First-principles data

crystal & symmetry & system & functional & remark & result \\
\hline
the reaction (CH3)3CNH2* → (CH3)3CNH* + H* on Mo(110) precovered with 10.7 F per nm² & - & 1.12 nm² cell & r2SCAN+rVV10//rev-vdW-DF2 & the same calculation in rev-vdW-DF2 missed its lab check on clean surfaces' barriers; the layer rearranges into a higher form than its reference, and a lower one may exist; the layer has a lower arrangement that the search missed & forward activation barrier from the adsorbed reactant 1.01 eV \\
w-Al$_{0.67}$Sc$_{0.33}$N(0001) capacitor (Mo(110) electrodes, shorted, V = 0) & - & 8 cation planes thick, ordered alloy with zigzag chains of the rarer cation, bcc Mo strained to fit the film, single domain, with Ti in place of the metal of the electrode's first plane at its top interface & LDA on r2SCAN+rVV10 geometries & not checked against measurements; an interface reacted; such voltages were far off in lab checks, mostly with the wrong sign & V$_{built}$-in (top-electrode minus bottom-electrode electron barrier, zero electric displacement) -0.49 V \\
β-Si$_{3}$N$_{4}$(0001) with surface densities of 6.0 nm⁻² for OH and 6.0 nm⁻² for NH & - & band of the rock of CH3 bonded to N (the 2nd highest in wavenumber of 3 such; 3 modes per cell) at the reacting site after the step O-H* + Hf(NMe2)4 → O-Hf(NMe2)3* + HNMe2, simulation cell of 1.5 nm² & r2SCAN+rVV10 & such values missed their lab check in r2SCAN+rVV10; the product may have lower forms & ω$_{harm}$ (lowest mode of the band) 1148 cm⁻¹; upper end of the band's harmonic frequency range 1153 cm⁻¹ \\
amorphous InZnO_x (In/Zn = 1/3) & - & Zn atom (bonded to 5 O; 3.36 Å from the defect) at an O vacancy holding two H (charge 0; as two H on metals; the missing O was bonded to 3 In and 1 Zn; nearest metals In at 1.7 Å, Zn at 2.3 Å, In at 2.4 Å, In at 2.7 Å and In at 3.6 Å) & DFT (r2SCAN) & not checked against measurements; a learned potential made the glass; with the core hole its sign may differ & initial-state contribution to the Zn 1s binding energy shift from the average over Zn atoms in the defect-free film -0.07 eV; defect-induced initial-state shift in the Zn 1s binding energy of the same atom 0.12 eV \\
HfO$_{2}$(001) (monoclinic, aminated, 3.8 bridging NH$_{2}$ + 3.8 bridging OH per nm²) & - & Cl atom (bonded to Hf, and to Hf of the surface; accepting an H bond from N; one of 2 alike) of intact adsorbed HfCl4, adsorption density 0.95 nm⁻² & HSE06 ΔSCF on r2SCAN+rVV10 geometries & not checked against measurements; the surface is metastable, as it has a lower form & Cl 2p3/2 binding energy minus that of Cl bonded to Hf in gaseous HfCl$_{4}$ -3.03 eV \\
bare, distorted (100) surface of cubic TaN & - & surface Ta atom (bonded to 5 N, and to 2 C of the adsorbate; 0.6 Å below the adsorbate-free surface's top heavy atom) beside intact adsorbed MgCp2, adsorption density 0.65 nm⁻² & RPBE ΔSCF on r2SCAN+rVV10 geometries & its lab check passed, but had no case like this; the thin slab distorts; the surface is metastable, as it has a lower form; partly dissociated, with a bond stretched by over 18%; the slab is probably too thin, so it may be 0.4 eV off & E$_{B}$(Ta 4f7/2) − E$_{B}$(substrate Ta 4f7/2) -0.13 eV \\
H-passivated Si(100)-2×1 surface made up of H–Si–Si–H dimers & - & band of the twist of CH2 bonded to C and Si (mixed with the rock of CH3 bonded to C; the higher in wavenumber of 2 such; one mode per cell) at the reacting site after the step Si-H* + Si(nPr)(OMe)3 → Si-Si(nPr)(OMe)2* + MeOH, simulation cell of 1.2 nm² & rev-vdW-DF2 & not checked against measurements; the product may have lower forms & out-of-plane IR intensity per cell 0.8 km/mol \\
molybdenum mononitride (MoN) & Pnma & vacancy-mediated chromium diffusion, replacing molybdenum, paired with a molybdenum vacancy, with b < c < a & RPBE on r2SCAN geometries & the same calculation in r2SCAN missed its lab check; the perfect host can distort, which makes this less sure & extrinsic diffusion activation energy (fixed vacancy concentration) 2.23 eV \\
amorphous mixed oxide of indium, gallium and zinc in the atomic proportions 1:3:6 & - & O atom (bonded to 4 Zn; to 1 In and 3 Zn without the defect; 3.14 Å from the defect) at interstitial H (charge -1; as a hydroxyl; nearest metals Ga at 2.5 Å, Zn at 2.7 Å, Ga at 2.8 Å, Zn at 2.9 Å and In at 2.9 Å) & HSE06 on r2SCAN geometries & such values missed their lab check; a learned potential made the glass; metals trap two of the electrons, and in HSE06 such forms are almost never as stable as charge +1; includes a lasting rearrangement of the glass; the sign means little, as η is near 1 & ¹⁷O quadrupole coupling constant (C_Q) -1.82 MHz \\
the reaction H2* → 2 H* on Al-terminated Al3Ti(110) precovered with 21.4 H per nm² & - & 1.4 nm² cell & rev-vdW-DF2 & this method missed its lab check on clean surfaces' barriers; the barrier may be too high, as the path starts above the reactants' lowest state; the layer rearranges into a higher form than its reference, and a lower one may exist; DFT didn't follow the whole path & forward activation barrier from the adsorbed reactant 1.52 eV; apparent activation energy relative to the gas-phase reactant 1.44 eV \\
monoclinic gallium(III) oxide & - & defect pair of iron replacing gallium and zirconium replacing gallium, charge +1, spin 5/2, on the Ga site with 6 O at a mean 2.00 Å and the Ga site with 6 O at a mean 2.00 Å, about C1 symmetry, nucleus: O with 3 Ga at 1.87 to 2.10 Å and 1 Fe at 2.05 Å, 2.05 Å from the atom with the most spin & PBEsol on HSE06 geometries & - & ¹⁷O Fermi contact term -9.90 MHz; axial component of the ¹⁷O hyperfine tensor, (A∥ − A$_{iso}$)/2 -2.99 MHz; ¹⁷O quadrupole coupling constant -2.54 MHz; Voronoi atomic spin population ρ 0.107 electrons \\
bare Ru(0001) & - & band of the W-C stretch of C bonded to O, two Ru and W (mixed with the W-C stretch of C bonded to O and W; one mode per cell) at the reacting site after the step W(CO)5* → W(CO)4* + CO* (earlier: W(CO)6 dissociates at its bond to CO), 1.0 nm² cell & DFT (PBEsol) & the product may have lower forms & average length of the bonds undergoing the stretching vibration 2.045 Å \\
amorphous InGaO_x (In/Ga = 2/1) & - & O atom (bonded to 3 In and 1 Ga; 3.78 Å from the defect) at an O vacancy (charge +2; the missing O was bonded to 2 In and 1 Ga; nearest metals Ga at 2.0 Å, In at 2.3 Å, In at 2.5 Å, Ga at 2.7 Å and In at 3.0 Å) & DFT (r2SCAN) & not checked against measurements; a learned potential made the glass; without the cell's charged background, about 0.2 eV higher per unit of positive charge; with the core hole its sign may differ & initial-state contribution to the O 1s binding energy shift from the average over O atoms in the defect-free film -0.40 eV; defect-induced initial-state shift in the O 1s binding energy of the same atom -0.01 eV \\
amorphous In-Zn oxide (In:Zn = 1:2) & - & Zn atom (neighbours O at 2.02, 2.06, 2.08 and 2.31 Å; H at 1.65 Å; nearest metal Zn at 3.02 Å; 1.65 Å from the defect) at interstitial H (charge -1; as H on metal; nearest metals Zn at 1.7 Å, Zn at 1.8 Å, In at 2.9 Å, Zn at 3.0 Å and Zn at 3.2 Å) & HSE06 ΔSCF on r2SCAN geometries & not checked against measurements; a learned potential made the glass; usually not the lowest form at this charge; without the cell's charged background, about 0.2 eV higher per unit of positive charge & Zn 2p XPS binding energy shift vs. the mean over Zn atoms in the defect-free film -0.03 eV \\
a-Si:H with C_H = 10 at.% (simulation cell: H$_{12}$Si$_{108}$) & - & reaction Si-H + HCl → Si-Cl + H2 of one molecule with one Si-H bond, one 1.5-Å bond chosen because its product lies low, the Si under attack bonded to 1 H and 3 Si, the departing H to 1 Si & PBE0-D3(BJ) on r2SCAN+rVV10 geometries & a learned potential made the glass & computed band gap at Γ of the host cell before the molecule is added 2.23 eV; computed Γ-point band gap of the supercell in the pre-reaction complex 2.23 eV; computed band gap E$_{g}$ at Γ for the transition structure 2.15 eV; computed Γ-point electronic gap of the cell in the reaction's final state 2.22 eV \\
α-cristobalite SiO2(101) with 4.9 single silanols per nm² & - & band of the Hf-O stretch of OH bonded to Hf (mixed with the motion of the slab's own bonds; the highest in wavenumber of 3 such; one mode per cell) at the reacting site before the step Hf-O-H* + ZnEt2 → Hf-O-ZnEt* + C2H6 (earlier: HfCl4 binds at O-H and loses Cl as HCl, then H2O replaces the grafted group's Cl with OH, releasing HCl (three times)), 1.6 nm² cell & rev-vdW-DF2 & such values missed their lab check in r2SCAN+rVV10; less sure, as it couples to atoms that were held & harm. freq. 685 cm⁻¹ \\